Simulation summary

inward hopping of O at the Si termination of ZrSi2(021), axes c < a < b, the most weakly bound atom of an adsorbed layer of 9.8 O atoms/nm² (6 per cell), with the others left on the surface, from its most stable site on the surface to that up to 2.58 Å deep | RPBE + harmonic transition-state theory on rescaled rev-vdW-DF2 geometries and vibrations (remark: not checked against measurements; magnetic, but relaxed without spin) | log₁₀(k/s⁻¹) at 200 °C: 3.1 | log₁₀(k/s⁻¹) at 300 °C: 4.9 | log₁₀(k/s⁻¹) at 400 °C: 6.1
Nb(110) (clean surface), ordered monolayer of the carboxylic acid C19H38O2 (R-COOH → RCOO* + ½ H2, R = octadecyl) | rev-vdW-DF2 (remark: this kind of calculation missed its lab check; at one density or more, a carboxylate has bent over, and binds through its carbon too) | SAM packing density with the lowest energy per adsorbate (3.72 vs 4.34 vs 5.21): 3.72 molecules/nm²